When gaseous Pt(MeCp)2 is calculated with PBE0-D3(BJ), the molecular dipole moment is 0.00 D, the HOMO energy level is -4.99 eV, the computed HOMO–LUMO gap is 3.54 eV, the ZPVE is 583.2 kJ/mol, the standard entropy S° at 298 K is 476 J/(mol K) and the strongest IR band position (harmonic) is 3036 cm⁻¹.
We ran PBE0-D3(BJ) on gaseous AsCl2(NMe2) and found that its molecular dipole moment is 3.07 D, its HOMO energy level is -7.31 eV, its computed HOMO–LUMO gap is 6.01 eV, its ZPVE is 223.6 kJ/mol, its standard entropy S° at 298 K is 396 J/(mol K) and its strongest IR band position (harmonic) is 976 cm⁻¹.
When gaseous MgH(iPr) (name: hydrido(isopropyl)magnesium) is calculated with ωB97M-V without VV10//ωB97X-D3(BJ), the electric dipole moment is 0.53 D.
We ran PBE0-D3(BJ) on gaseous SnMe3(nBu) and found that its molecular dipole moment is 0.23 D, its HOMO energy level is -7.17 eV, its computed HOMO–LUMO gap is 6.85 eV, its ZPVE is 602.8 kJ/mol, its standard entropy S° at 298 K is 504 J/(mol K) and its strongest IR band position (harmonic) is 776 cm⁻¹.
When gaseous AlBrI2 is calculated with PBE0-D3(BJ), the μ is 0.34 D, the HOMO energy level is -7.90 eV, the computed HOMO-LUMO gap is 6.03 eV, the zero-point vibrational energy is 8.3 kJ/mol and the standard entropy S° at 298 K is 368 J/(mol K).
We ran ωB97X-D3(BJ) on gaseous MoO2(CH3C(O)CHC(CH2)O)(acac) (acac: acetylacetonate) and found that its electric dipole moment is 6.40 D.
When gaseous (SiH3)2O (name: disiloxane) is calculated with ωB97M-V without VV10//ωB97X-D3(BJ), the electric dipole moment is 0.32 D.
We ran PBE0-D3(BJ) on gaseous AsCl2(NHtBu) and found that its molecular dipole moment is 3.54 D, its HOMO energy level is -7.52 eV, its computed HOMO–LUMO gap is 6.27 eV, its ZPVE is 370.8 kJ/mol, its standard entropy S° at 298 K is 441 J/(mol K) and its strongest IR band position (harmonic) is 1256 cm⁻¹.